DFT results

La4Ag2ZnAl (space group R-3m) by DFT-r2SCAN → mean Bader charge (La) 1.21 e, mean Bader charge (Ag) -1.19 e, mean Bader charge (Zn) -1.22 e, mean Bader charge (Al) -1.24 e
Cs3Se6Th2Y (space group C2/m) by r2SCAN+rVV10 → mean Bader charge (Cs) 0.73 e, mean Bader charge (Y) 1.86 e, mean Bader charge (Th) 2.07 e, mean Bader charge (Se) -1.37 e
Co4GaV3 (space group P4/mmm) by DFT-r2SCAN → mean Bader charge (V) 0.97 e, mean Bader charge (Co) -0.74 e, mean Bader charge (Ga) 0.03 e
AlAuSe2 (space group I-42m) by r2SCAN+rVV10 → mean Bader charge (Au) -0.09 e, mean Bader charge (Al) 2.16 e, mean Bader charge (Se) -1.04 e
Sr3Y2UN6 (space group C2/m) by DFT-r2SCAN → mean Bader charge (Sr) 1.42 e, mean Bader charge (Y) 2.00 e, mean Bader charge (U) 2.45 e, mean Bader charge (N) -1.79 e
CuMg4Ni3 (space group P4/mmm) by DFT-r2SCAN → mean Bader charge (Mg) 1.56 e, mean Bader charge (Ni) -1.61 e, mean Bader charge (Cu) -1.40 e
AlMg2 (space group P-62m) by DFT-r2SCAN → mean Bader charge (Mg) 1.39 e, mean Bader charge (Al) -2.78 e
CuInLa2Se4 (space group Cmcm) by r2SCAN+rVV10 → mean Bader charge (La) 1.81 e, mean Bader charge (Cu) 0.33 e, mean Bader charge (In) 0.68 e, mean Bader charge (Se) -1.16 e
Ga4LaNiRu2 (space group R-3m) by DFT-r2SCAN → mean Bader charge (La) 1.46 e, mean Bader charge (Ni) -0.16 e, mean Bader charge (Ru) -0.88 e, mean Bader charge (Ga) 0.12 e
Ni5P4Ti3 (space group Pm) by DFT-r2SCAN → mean Bader charge (Ti) 1.46 e, mean Bader charge (Ni) -0.03 e, mean Bader charge (P) -1.05 e
LaIrGeSi (space group Cmcm) by DFT-r2SCAN → mean Bader charge (La) 1.58 e, mean Bader charge (Ir) -1.86 e, mean Bader charge (Ge) -0.58 e, mean Bader charge (Si) 0.86 e
Ge3La2Pt4Sn (space group P-4m2) by DFT-r2SCAN → mean Bader charge (La) 1.66 e, mean Bader charge (Pt) -1.16 e, mean Bader charge (Sn) 0.57 e, mean Bader charge (Ge) 0.24 e
Cr4MgSe8 (space group F-43m) by DFT-r2SCAN → mean Bader charge (Mg) 1.64 e, mean Bader charge (Cr) 1.25 e, mean Bader charge (Se) -0.83 e
γ-chlorpropamide (C10H13ClN2O3S) by r2SCAN+rVV10 → mean Bader charge (C) 0.23 e, mean Bader charge (H) 0.12 e, mean Bader charge (O) -1.35 e, mean Bader charge (N) -1.39 e, mean Bader charge (S) 3.21 e, mean Bader charge (Cl) -0.24 e
AlO6Sr2W (space group I4/mmm) by r2SCAN+U → mean Bader charge (Sr) 1.62 e, mean Bader charge (Al) 2.60 e, mean Bader charge (W) 2.84 e, mean Bader charge (O) -1.45 e
Bi2MnO8Pd3 (space group P-1) by r2SCAN+U → mean Bader charge (Bi) 1.93 e, mean Bader charge (Mn) 1.88 e, mean Bader charge (Pd) 0.94 e, mean Bader charge (O) -1.07 e
Ag4Al3Ca2In (space group P-4m2) by DFT-r2SCAN → mean Bader charge (Ca) 1.43 e, mean Bader charge (Ag) -1.39 e, mean Bader charge (In) -0.04 e, mean Bader charge (Al) 0.92 e
Ga8PdSc2 (space group P4/mmm) by DFT-r2SCAN → mean Bader charge (Sc) 1.42 e, mean Bader charge (Pd) -0.95 e, mean Bader charge (Ga) -0.24 e
F6H8N2Re (space group P-3m1) by r2SCAN+rVV10 → mean Bader charge (N) -1.13 e, mean Bader charge (H) 0.51 e, mean Bader charge (Re) 2.51 e, mean Bader charge (F) -0.72 e
ZrF4·3H2O (space group P21/c) by r2SCAN+rVV10 → mean Bader charge (Zr) 2.88 e, mean Bader charge (O) -1.26 e, mean Bader charge (H) 0.65 e, mean Bader charge (F) -0.76 e
Ag2Mg3Rh2 (space group Cmmm) by DFT-r2SCAN → mean Bader charge (Mg) 1.58 e, mean Bader charge (Rh) -1.79 e, mean Bader charge (Ag) -0.57 e
AlCu2Zr2 (space group Cmmm) by DFT-r2SCAN → mean Bader charge (Zr) 1.23 e, mean Bader charge (Cu) -1.14 e, mean Bader charge (Al) -0.18 e
AlNbTa2 (space group P4/mmm) by DFT-r2SCAN → mean Bader charge (Ta) -0.08 e, mean Bader charge (Nb) 0.17 e, mean Bader charge (Al) 0.00 e
BaH6RbRh (space group F-43m) by DFT-r2SCAN → mean Bader charge (Rb) 0.78 e, mean Bader charge (Ba) 1.54 e, mean Bader charge (Rh) 0.14 e, mean Bader charge (H) -0.41 e
C8H6N2O5W (space group P-1) by r2SCAN+rVV10 → mean Bader charge (W) 1.65 e, mean Bader charge (C) 0.73 e, mean Bader charge (O) -1.21 e, mean Bader charge (N) -1.27 e, mean Bader charge (H) 0.19 e
Y6CuAu5 (space group Cmmm) by DFT-r2SCAN → mean Bader charge (Y) 1.70 e, mean Bader charge (Cu) -1.21 e, mean Bader charge (Au) -1.80 e
BaBr9Cs3Mg2 (space group P-3m1) by r2SCAN+rVV10 → mean Bader charge (Cs) 0.87 e, mean Bader charge (Ba) 1.52 e, mean Bader charge (Mg) 1.72 e, mean Bader charge (Br) -0.84 e
CaHfNi10 (space group Pmmm) by DFT-r2SCAN → mean Bader charge (Ca) 1.35 e, mean Bader charge (Hf) 1.82 e, mean Bader charge (Ni) -0.32 e
Au8Bi3Sr (space group R3m) by DFT-r2SCAN → mean Bader charge (Sr) 1.46 e, mean Bader charge (Au) -0.33 e, mean Bader charge (Bi) 0.41 e
Au5Mg4Sn (space group P4/mmm) by DFT-r2SCAN → mean Bader charge (Mg) 1.63 e, mean Bader charge (Au) -1.40 e, mean Bader charge (Sn) 0.48 e
K3GaF6 (potassium hexafluorogallate) (space group P21/c) by DFT-r2SCAN → mean Bader charge (K) 0.90 e, mean Bader charge (Ga) 2.19 e, mean Bader charge (F) -0.81 e
InNiSe3Ta (space group P21/m) by DFT-r2SCAN → mean Bader charge (Ni) 0.14 e, mean Bader charge (In) 0.64 e, mean Bader charge (Ta) 1.73 e, mean Bader charge (Se) -0.84 e